With TM, we obtain for tetragonal hafnium tantalum phosphide (HfTa₃P₂) [#107] (remark: doubtful: it includes the strain energy of another functional's geometry) a formation energy per atom of -0.7 eV per atom.